First-principles data

Formula	Symmetry	Case	Theory	Remark	Pair interaction energy E_int (negative values indicate attraction) [eV]
scandium copper gallium silicide ScCu5Ga6Si	P1	middle impurity pair	r²SCAN	doubtful: the reference from which the result counts may be unsound	-0.056
CdGa6N2P5	C2	middle impurity pair	optPBE-vdW	doubtful: it includes the strain energy of another functional's geometry	-0.147
Ba4BO7	P1	two widely spaced dopants	r2SCAN+D4	doubtful: the cell, or its vacuum, may be too small for this result	-0.657
niobium palladium selenide Nb5PdSe8	P1	near configuration	HSE06	doubtful: it includes the strain energy of another functional's geometry	0.252
intermetallic PdW15	R-3m	two widely spaced dopants	GGA-PBEsol	doubtful	-0.079
intermetallic Cr2PtRh5	Fmm2	near configuration	r2SCAN-L	doubtful: it includes the strain energy of another functional's geometry	0.022
niobium gallium selenide NbGa5Se9	P1	two widely spaced dopants	SCAN+rVV10	doubtful: it includes the strain energy of another functional's geometry	-0.030
Ni7PdPt8	Fmmm	close pair	EAM (force field)	-	-0.100
Nb2Si25C27	Imm2	near configuration	r²SCAN	-	-0.719
Ba2Sr2Ge2AsSe7	P1	middle impurity pair	GGA-PBEsol	doubtful: the reference from which the result counts may be unsound	-0.787
Sc11Ti2Cu13O26	P-1	close pair	r2SCAN0	doubtful: it includes the strain energy of another functional's geometry	-0.073
Te3Se8IO3	P1	two widely spaced dopants	LDA	doubtful: it includes the strain energy of another functional's geometry	-0.680
Ti4Al7Ge	C2	far pair	HSE06	doubtful: it includes the strain energy of another functional's geometry	0.094
Cu4Al7NiO16	C2221	middle pair	GGA-PBEsol	doubtful: the cells may differ in a second way, such as a distortion that only some of them made, so their differences needn't come from the stated change	0.036
Ga2Al10SiAs5Sb6	P3m1	middle impurity pair	MS1	doubtful: it includes the strain energy of another functional's geometry	0.037
Sc4Sn2S7N	Immm	two widely spaced dopants	PET-MAD-S 1.6 (machine-learned potential)	-	0.201